Computed values

Y3Pt12Zn (P4/mmm) / r2SCAN / unscreened Drude plasma energy: 3.91 eV / minimum unscreened ħω_p over polarizations: 2.67 eV / lowest plasmon energy: 12.83 eV / solar absorptance of an opaque sample: 41 % / visible transmittance T_vis at a film thickness of 10 nm: 13 % / bandwidth of hyperbolic dispersion: 0.00 eV
tetragonal AlCu4ScTiZn (P4/mmm, no. 123) / r2SCAN / unscreened Drude plasma energy: 4.27 eV / lowest plasmon energy: 14.76 eV / LSPR quality factor −ε′/ε″ (λ = 633 nm): 0.09 / solar absorptance of an opaque sample: 46 % / visible transmittance T_vis at a film thickness of 10 nm: 39 % / bandwidth of hyperbolic dispersion: 0.00 eV
cubic PdIr5S8 (palladium iridium sulfide) (F-43m, no. 216) / r2SCAN / unscreened Drude plasma energy: 2.67 eV / minimum unscreened ħω_p over polarizations: 1.61 eV / lowest plasmon energy: 22.33 eV / solar absorptance of an opaque sample: 55 % / visible transmittance T_vis at a film thickness of 10 nm: 37 % / mean imaginary part of the interband dielectric function from 800 to 2500 nm: 22
orthorhombic LaYSi3 (lanthanum yttrium silicide) (Cmcm, no. 63) / r2SCAN / unscreened Drude plasma energy: 3.26 eV / minimum unscreened ħω_p over polarizations: 2.55 eV / lowest plasmon energy: 14.51 eV / LSPR quality factor −ε′/ε″ (λ = 633 nm): 0.19 / solar absorptance of an opaque sample: 43 % / visible transmittance T_vis at a film thickness of 10 nm: 30 %
hexagonal Zr-Al compound Zr5Al4 (P63/mcm, no. 193) / r2SCAN / unscreened Drude plasma energy: 2.80 eV / minimum unscreened ħω_p over polarizations: 2.18 eV / lowest plasmon energy: 16.15 eV / LSPR quality factor −ε′/ε″ (λ = 633 nm): 0.04 / solar absorptance of an opaque sample: 44 % / visible transmittance T_vis at a film thickness of 10 nm: 26 %
hexagonal Y-Ni-Au-In compound Y3Ni2AuIn3 (P-62m, no. 189) / r2SCAN / unscreened Drude plasma energy: 3.66 eV / minimum unscreened ħω_p over polarizations: 2.68 eV / lowest plasmon energy: 12.54 eV / solar absorptance of an opaque sample: 44 % / visible transmittance T_vis at a film thickness of 10 nm: 21 % / bandwidth of hyperbolic dispersion: 0.00 eV
Zr2NH2 (P-3m1) / r2SCAN / unscreened Drude plasma energy: 6.32 eV / minimum unscreened ħω_p over polarizations: 5.89 eV / lowest plasmon energy: 17.49 eV / LSPR quality factor −ε′/ε″ (λ = 633 nm): 0.88 / solar absorptance of an opaque sample: 31 % / visible transmittance T_vis at a film thickness of 10 nm: 37 %
tetragonal Cr5Si3 / r2SCAN / unscreened Drude plasma energy: 1.42 eV / lowest plasmon energy: 21.88 eV / solar absorptance of an opaque sample: 45 % / visible transmittance T_vis at a film thickness of 10 nm: 20 % / mean imaginary part of the interband dielectric function from 800 to 2500 nm: 36